First-principles data

| Formula | Symmetry | System | Functional | Remark | Result | experimental value |
|---|---|---|---|---|---|---|
| EuY2O4 | Pnma, No. 62 | temperature: 300, grain: 20 | Boltzmann equation in PET-OMat, on a structure that the potential relaxed and DFT didn't | - | average phonon thermal conductivity at 300 K from Boltzmann transport with an ML potential 2.93 W m-1 K-1; phonon thermal conductivity in the direction of highest conductivity at 300 K from Boltzmann transport calculations with an ML potential 5.06 W m-1 K-1; lowest directional lattice thermal conductivity at 300 K from the Boltzmann transport equation with a machine-learning interatomic potential 1.79 W m-1 K-1; ratio of maximum to minimum directional lattice thermal conductivity at 300 K from the Boltzmann transport equation with a machine learning interatomic potential 2.83; κL,avg (300 K, isotopically pure, BTE, MLIP) 2.93 W m-1 K-1; average phonon linewidth-to-frequency ratio at 300 K from the Boltzmann transport equation with a machine-learned interatomic potential 2.99 % | - |
| ZrO2 | P2_1/c, No. 14 | temperature: 300 | Boltzmann equation in PET-MAD, on a structure that the potential relaxed and DFT didn't | - | average phonon thermal conductivity at 300 K from Boltzmann transport with an ML potential 10.07 W m-1 K-1; phonon thermal conductivity in the direction of highest conductivity at 300 K from Boltzmann transport calculations with an ML potential 10.99 W m-1 K-1; lowest directional lattice thermal conductivity at 300 K from the Boltzmann transport equation with a machine-learning interatomic potential 8.61 W m-1 K-1; ratio of maximum to minimum directional lattice thermal conductivity at 300 K from the Boltzmann transport equation with a machine learning interatomic potential 1.28; κL,avg (300 K, isotopically pure, BTE, MLIP) 10.17 W m-1 K-1; average phonon linewidth-to-frequency ratio at 300 K from the Boltzmann transport equation with a machine-learned interatomic potential 1.65 % | thermal conductivity 7.1 W/(m K) (monoclinic, ceramic, 298 K) |
| Mg2SnSiN4 | Pmn2_1, No. 31 | temperature: 300 | Boltzmann equation in PET-MAD, on a structure that the potential relaxed and DFT didn't | - | average phonon thermal conductivity at 300 K from Boltzmann transport with an ML potential 41.91 W m-1 K-1; phonon thermal conductivity in the direction of highest conductivity at 300 K from Boltzmann transport calculations with an ML potential 45.19 W m-1 K-1; lowest directional lattice thermal conductivity at 300 K from the Boltzmann transport equation with a machine-learning interatomic potential 36.08 W m-1 K-1; ratio of maximum to minimum directional lattice thermal conductivity at 300 K from the Boltzmann transport equation with a machine learning interatomic potential 1.25; κL,avg (300 K, isotopically pure, BTE, MLIP) 45.18 W m-1 K-1; average phonon linewidth-to-frequency ratio at 300 K from the Boltzmann transport equation with a machine-learned interatomic potential 0.42 % | - |
| ilmenite-type MgSnO3 | R-3, No. 148 | temperature: 300 | Boltzmann equation in PET-OMAD, on a structure that the potential relaxed and DFT didn't | - | average phonon thermal conductivity at 300 K from Boltzmann transport with an ML potential 11.97 W m-1 K-1; phonon thermal conductivity in the direction of highest conductivity at 300 K from Boltzmann transport calculations with an ML potential 12.10 W m-1 K-1; lowest directional lattice thermal conductivity at 300 K from the Boltzmann transport equation with a machine-learning interatomic potential 11.70 W m-1 K-1; ratio of maximum to minimum directional lattice thermal conductivity at 300 K from the Boltzmann transport equation with a machine learning interatomic potential 1.03; κL,avg (300 K, isotopically pure, BTE, MLIP) 12.25 W m-1 K-1; average phonon linewidth-to-frequency ratio at 300 K from the Boltzmann transport equation with a machine-learned interatomic potential 1.37 % | MgSnO3 (phase not stated): thermal conductivity 0.0761 W/(cm K) (317.3 K, bulk density 5.18 g/cm3, water absorption 0.26%) |
| SrLaAl3O7 | P2_1, No. 4 | temperature: 300 | Boltzmann equation in PET-MAD, on a structure that the potential relaxed and DFT didn't | - | average phonon thermal conductivity at 300 K from Boltzmann transport with an ML potential 2.91 W m-1 K-1; phonon thermal conductivity in the direction of highest conductivity at 300 K from Boltzmann transport calculations with an ML potential 3.24 W m-1 K-1; lowest directional lattice thermal conductivity at 300 K from the Boltzmann transport equation with a machine-learning interatomic potential 2.70 W m-1 K-1; ratio of maximum to minimum directional lattice thermal conductivity at 300 K from the Boltzmann transport equation with a machine learning interatomic potential 1.20; κL,avg (300 K, isotopically pure, BTE, MLIP) 2.91 W m-1 K-1; average phonon linewidth-to-frequency ratio at 300 K from the Boltzmann transport equation with a machine-learned interatomic potential 2.32 % | - |
| epsilon-FeSi | P213 | temperature: 300 | Boltzmann equation in PET-OMat, on a structure that the potential relaxed and DFT didn't | without scattering by electrons or spins | average phonon thermal conductivity at 300 K from Boltzmann transport with an ML potential 17.34 W m-1 K-1; phonon thermal conductivity in the direction of highest conductivity at 300 K from Boltzmann transport calculations with an ML potential 17.34 W m-1 K-1; lowest directional lattice thermal conductivity at 300 K from the Boltzmann transport equation with a machine-learning interatomic potential 17.34 W m-1 K-1; ratio of maximum to minimum directional lattice thermal conductivity at 300 K from the Boltzmann transport equation with a machine learning interatomic potential 1.00; κL,avg (300 K, isotopically pure, BTE, MLIP) 17.61 W m-1 K-1; aa component of the lattice thermal conductivity tensor at 300 K (phonon Boltzmann equation, ML interatomic potential) 17.34 W m-1 K-1 | thermal conductivity 10 W/(m K) (298 K) |
| Sr2ZnAsN | P2_1/m, No. 11 | temperature: 300 | Boltzmann equation in PET-MAD, on a structure that the potential relaxed and DFT didn't | - | average phonon thermal conductivity at 300 K from Boltzmann transport with an ML potential 3.52 W m-1 K-1; phonon thermal conductivity in the direction of highest conductivity at 300 K from Boltzmann transport calculations with an ML potential 4.91 W m-1 K-1; lowest directional lattice thermal conductivity at 300 K from the Boltzmann transport equation with a machine-learning interatomic potential 2.46 W m-1 K-1; ratio of maximum to minimum directional lattice thermal conductivity at 300 K from the Boltzmann transport equation with a machine learning interatomic potential 2.00; κL,avg (300 K, isotopically pure, BTE, MLIP) 3.55 W m-1 K-1; average phonon linewidth-to-frequency ratio at 300 K from the Boltzmann transport equation with a machine-learned interatomic potential 1.71 % | - |
| CuMn2(PO4)2 | P-1, No. 2 | temperature: 300 | Boltzmann equation in PET-OMat, on a structure that the potential relaxed and DFT didn't | without scattering by spins | average phonon thermal conductivity at 300 K from Boltzmann transport with an ML potential 5.79 W m-1 K-1; phonon thermal conductivity in the direction of highest conductivity at 300 K from Boltzmann transport calculations with an ML potential 7.03 W m-1 K-1; lowest directional lattice thermal conductivity at 300 K from the Boltzmann transport equation with a machine-learning interatomic potential 4.21 W m-1 K-1; ratio of maximum to minimum directional lattice thermal conductivity at 300 K from the Boltzmann transport equation with a machine learning interatomic potential 1.67; κL,avg (300 K, isotopically pure, BTE, MLIP) 5.80 W m-1 K-1; aa component of the lattice thermal conductivity tensor at 300 K (phonon Boltzmann equation, ML interatomic potential) 6.66 W m-1 K-1 | - |
| FeVO4 | C2/m, No. 12 | temperature: 300 | Boltzmann equation in PET-OMat, on a structure that the potential relaxed and DFT didn't | - | average phonon thermal conductivity at 300 K from Boltzmann transport with an ML potential 4.40 W m-1 K-1; phonon thermal conductivity in the direction of highest conductivity at 300 K from Boltzmann transport calculations with an ML potential 4.95 W m-1 K-1; lowest directional lattice thermal conductivity at 300 K from the Boltzmann transport equation with a machine-learning interatomic potential 3.93 W m-1 K-1; ratio of maximum to minimum directional lattice thermal conductivity at 300 K from the Boltzmann transport equation with a machine learning interatomic potential 1.26; κL,avg (300 K, isotopically pure, BTE, MLIP) 4.41 W m-1 K-1; average phonon linewidth-to-frequency ratio at 300 K from the Boltzmann transport equation with a machine-learned interatomic potential 2.48 % | - |